Computed values

| crystal | space group | case | functional | result |
|---|---|---|---|---|
| HgPb2Sn2Te5 | R3m | - | DFT-PBEsol | heat of formation -0.3 eV/atom |
| trigonal TiMoTaC₃ | P3m1, trigonal | -1% uniaxial strain along [0001] | DFT (r2SCAN) | a-axis length 3.113 Å; c-axis length 7.517 Å; theoretical density 9.495 g cm⁻³; average distance from each atom to its closest neighbor 2.183 Å; shortest center-to-vertex distance in the Mo coordination polyhedron 2.184 Å; first-shell Mo bond distance (max.) 2.198 Å |